DFT results

According to PET-OMat-S (machine-learned potential), ordered Cd0.75Hg0.25Se0.5Te0.5 (P3m1, trigonal) has a bulk modulus K of 38 GPa. At the r²SCAN level, LuLaCdSiO6 (R3, rhombohedral) shows a conduction-band effective mass of 0.46 m₀. At the r²SCAN level, ordered Mg0.5Zn0.5O (R3m, rhombohedral) shows a lattice parameter along the a axis of 3.229 Å, a lattice constant c of 15.72 Å, a mass density of 4.271 g/cc, a mean NN distance of 1.967 Å, a shortest Zn nearest-neighbour distance of 1.974 Å and a longest Zn bond length in the first coordination shell of 1.986 Å. At the PBEsol level, SrBaRbO6Br (R3m, rhombohedral) (remark: without LO-TO splitting) shows a top zone-centre optical mode of 622 cm-1. At the r²SCAN+D3(BJ)-ATM level, Cd8SeTe7 (P-4m2) shows an enthalpy of formation of -0.56 eV/atom. According to r²SCAN, ordered Ge0.6Si0.4 (R-3m, rhombohedral) ((0001) biaxial strain, ε = +1.5%) (remark: without LO-TO splitting) has a top zone-centre optical mode of 464 cm-1. According to r²SCAN, PbSnSSe (P2/m) (+1.6% biaxial strain in the (010) plane) has a volume per atom of 27.5 A^3/atom. At the r²SCAN level, MoNb7Ta4 (I4/mmm, tetragonal) shows a volume per atom of 17.8 A^3/atom.